Calculated properties

Crystal; Symmetry; Method; ΔH_f [eV/atom]
C₈F₈; I4₁/a; r2SCAN+rVV10; -0.94
Ti₁₁Pt₄Zn₉ intermetallic; Cmmm; r2SCAN; -0.49
Pd₃Cu₂Au₆ intermetallic; P1̄; r2SCAN; -0.09
ordered NaSn₀.₅Ge₀.₅O₂; Pmn2₁; r2SCAN; -1.77
Fe11InO16; Cmcm; r2SCAN+U; -1.66
Ir3S8; R-3; r2SCAN; -0.44
Ba2Sr3As3; P63/mcm; r2SCAN+rVV10; -1.27
Hf₃Rh₅ intermetallic; Pbam; r2SCAN; -0.94
Ag2PbInF8; P-1; r2SCAN; -2.08
strontium indium neptunium sulfide Sr₂InNpS₆; P2₁/c; r2SCAN+rVV10; -1.69
Ca3Ir2Ge3; Cmcm; r2SCAN; -0.73
Ba₃Sr₄Ca₂ intermetallic; C2/m; r2SCAN; 0.00
CuCo5Se8; F-43m; r2SCAN; -0.35
potassium ruthenium oxide KRu₂O₆; P3̄1m; r2SCAN; -1.19
MgAg₃Ga intermetallic; P2₁/c; r2SCAN; -0.08
vanadium iron boride VFeB; Cmcm; r2SCAN; -0.56
LiSr2ScSi2; Ibam; r2SCAN; -0.57
HfRhZn₂ intermetallic; Pmmn; r2SCAN; -0.54
UPtSn; F-43m; r2SCAN; -0.77
YRuB; P-6m2; r2SCAN; -0.49
Ga₃Sn(BO₃)₄; R32; r2SCAN; -2.21
HfMn₄Al intermetallic; F4̄3m; r2SCAN; -0.14
FeNi₁₄Ru intermetallic; Amm2; r2SCAN; 0.03
PdAu₅In₂ intermetallic; Pbam; r2SCAN; -0.21
CaCu₈Sn₃ intermetallic; P3m1; r2SCAN; -0.01
MgSbS₂I; C2/m; r2SCAN+rVV10; -0.88
Mg₂Ni₃In₂ intermetallic; R3̄m; r2SCAN; -0.18
CaLaRhAu intermetallic; Amm2; r2SCAN; -0.78
rubidium bismuth chloride RbBiCl₁₄; P1; r2SCAN+rVV10; -0.70
holmium chromium boride Ho₃CrB₇; Cmcm; r2SCAN; -0.69
La₂GeS; I4₁/amd; r2SCAN+rVV10; -1.76
TiAgIn₂ intermetallic; P4/mmm; r2SCAN; -0.16